Within PBEsol, Cd$_{Ga}$ (5-fold site) in BaPtGa$_{3}$ (C2/c, #15) (sublattice concentration 1/18) is found to have a D(E) averaged from about 0.4 eV below to about 0.4 eV above E$_{F}$ of 0.468 states/eV per atom.
Within r²SCAN, LaY3Sc4Pt8 (I4/mmm) is found to have a D(E) averaged from about 0.4 eV below to about 0.4 eV above E$_{F}$ of 0.566 states/eV per atom.